First-principles data

At the r²SCAN level, the O atom (of those within 4 Å) whose 1s level changes most at an O vacancy holding one H (charge +1) in amorphous 1:3:2 indium-gallium-zinc oxide (remark: such values missed their lab check; a learned potential made the glass; some sites include a lasting rearrangement of the glass) shows a mean magnitude of the ¹⁷O quadrupolar coupling constant C_Q over 24 sites of 4.16 MHz, an unsigned ¹⁷O QCC (C_Q), min. over 24 sites of 1.35 MHz, a greatest magnitude of C_Q = e²qQ/h for ¹⁷O among 24 sites of 6.43 MHz, a 1σ spread in the magnitude of C_Q(¹⁷O) across 24 sites of 1.47 MHz and an average absolute ¹⁷O quadrupole coupling constant C_Q for the 6 sites where O is bonded to 2 Ga and 1 Zn of 5.11 MHz.

At the LAK on r²SCAN geometries level, a hydroxyl's O at interstitial H (charge -1; with two electrons trapped on metals) in amorphous 1:3:6 indium-gallium-zinc oxide (remark: such values missed their lab check; a learned potential made the glass; some sites may ionize in a larger cell; some sites include a lasting rearrangement of the glass; most sites are probably less stable than at charge +1) shows a mean magnitude of the ¹⁷O quadrupolar coupling constant C_Q over 32 sites of 5.63 MHz, an unsigned ¹⁷O QCC (C_Q), min. over 32 sites of 3.84 MHz, a greatest magnitude of C_Q = e²qQ/h for ¹⁷O among 32 sites of 7.21 MHz, a 1σ spread in the magnitude of C_Q(¹⁷O) across 32 sites of 0.91 MHz, an average absolute ¹⁷O quadrupole coupling constant C_Q for the 7 sites where O is bonded to 1 Ga and 1 Zn of 6.14 MHz and an average absolute ¹⁷O quadrupole coupling constant C_Q for the 9 sites where O is bonded to 1 Ga and 2 Zn of 5.30 MHz.

According to r²SCAN, the O atom (of those within 4 Å) whose 1s level changes most at interstitial H (charge -1) in amorphous Ga-Zn oxide (Ga:Zn = 1:5) (remark: such values missed their lab check; a learned potential made the glass; some sites include a lasting rearrangement of the glass; most sites probably have a lower form) has a mean magnitude of the ¹⁷O quadrupolar coupling constant C_Q over 27 sites of 3.19 MHz, an unsigned ¹⁷O QCC (C_Q), min. over 27 sites of 1.18 MHz, a greatest magnitude of C_Q = e²qQ/h for ¹⁷O among 27 sites of 5.43 MHz, a 1σ spread in the magnitude of C_Q(¹⁷O) across 27 sites of 1.19 MHz, an average absolute ¹⁷O quadrupole coupling constant C_Q for the 7 sites where O is bonded to 1 Ga and 3 Zn of 2.67 MHz and a ¹⁷O NQCC magnitude abs(C_Q), averaged over the 6 sites where it is bonded to 3 Zn of 4.07 MHz.

At the r²SCAN level, the O atom (of those within 4 Å) whose 1s level changes most at an O vacancy holding one H (charge +1) in amorphous 2:3:1 indium-gallium-zinc oxide (remark: such values missed their lab check; a learned potential made the glass; some sites include a lasting rearrangement of the glass) shows an average absolute ¹⁷O quadrupole coupling constant C_Q for the 3 sites where O is bonded to 2 In and 2 Ga of 2.72 MHz, an average absolute ¹⁷O quadrupole coupling constant C_Q for the 5 sites where O is bonded to 1 In and 2 Ga of 5.71 MHz and a ¹⁷O quadrupole coupling constant magnitude C_Q averaged over the 4 sites where the ¹⁷O bonds to 1 In, 1 Ga and 1 Zn of 4.84 MHz.

According to r²SCAN, a hydroxyl's O at interstitial H (charge -1; with two electrons trapped on metals) in amorphous 4:2:3 indium-gallium-zinc oxide (remark: such values missed their lab check; a learned potential made the glass; most sites may ionize in a larger cell; some sites include a lasting rearrangement of the glass; most sites are probably less stable than at charge +1) has a mean magnitude of the ¹⁷O quadrupolar coupling constant C_Q over 24 sites of 5.34 MHz, an unsigned ¹⁷O QCC (C_Q), min. over 24 sites of 2.46 MHz, a greatest magnitude of C_Q = e²qQ/h for ¹⁷O among 24 sites of 7.10 MHz and a 1σ spread in the magnitude of C_Q(¹⁷O) across 24 sites of 1.03 MHz.

According to HSE06 on r²SCAN geometries, a hydroxyl's O at interstitial H (charge +1) in amorphous gallium zinc oxide with an atomic Ga:Zn ratio of 2:1 (remark: such values missed their lab check; a learned potential made the glass; some sites include a lasting rearrangement of the glass) has a mean magnitude of the ¹⁷O quadrupolar coupling constant C_Q over 32 sites of 6.11 MHz, an unsigned ¹⁷O QCC (C_Q), min. over 32 sites of 3.39 MHz, a greatest magnitude of C_Q = e²qQ/h for ¹⁷O among 32 sites of 7.90 MHz, a 1σ spread in the magnitude of C_Q(¹⁷O) across 32 sites of 1.02 MHz, a ¹⁷O NQCC magnitude abs(C_Q), averaged over the 12 sites where it is bonded to 2 Ga of 6.65 MHz and an average absolute ¹⁷O quadrupole coupling constant C_Q for the 10 sites where O is bonded to 1 Ga and 1 Zn of 6.52 MHz.

According to r²SCAN, the O atom (of those within 4 Å) whose 1s level changes most at interstitial H (charge -1) in amorphous indium gallium oxide with an atomic In:Ga ratio of 3:1 (remark: such values missed their lab check; a learned potential made the glass; some sites may ionize in a larger cell; some sites aren't minima in HSE06; some sites include a lasting rearrangement of the glass; most sites probably have a lower form) has a mean magnitude of the ¹⁷O quadrupolar coupling constant C_Q over 34 sites of 3.83 MHz, an unsigned ¹⁷O QCC (C_Q), min. over 34 sites of 1.04 MHz, a greatest magnitude of C_Q = e²qQ/h for ¹⁷O among 34 sites of 6.30 MHz, a 1σ spread in the magnitude of C_Q(¹⁷O) across 34 sites of 1.46 MHz, an average absolute ¹⁷O quadrupole coupling constant C_Q for the 8 sites where O is bonded to 2 In and 1 Ga of 4.76 MHz and a ¹⁷O NQCC magnitude abs(C_Q), averaged over the 10 sites where it is bonded to 3 In of 4.09 MHz.

At the r²SCAN level, a hydroxyl's O at interstitial H (charge +1) in amorphous 1:4:1 indium-gallium-zinc oxide (remark: such values missed their lab check; a learned potential made the glass; some sites include a lasting rearrangement of the glass) shows a mean magnitude of the ¹⁷O quadrupolar coupling constant C_Q over 32 sites of 5.97 MHz, an unsigned ¹⁷O QCC (C_Q), min. over 32 sites of 3.12 MHz, a greatest magnitude of C_Q = e²qQ/h for ¹⁷O among 32 sites of 7.74 MHz, a 1σ spread in the magnitude of C_Q(¹⁷O) across 32 sites of 1.16 MHz, a ¹⁷O NQCC magnitude abs(C_Q), averaged over the 7 sites where it is bonded to 2 Ga of 6.23 MHz and an average absolute ¹⁷O quadrupole coupling constant C_Q for the 6 sites where O is bonded to 1 Ga and 1 Zn of 6.45 MHz.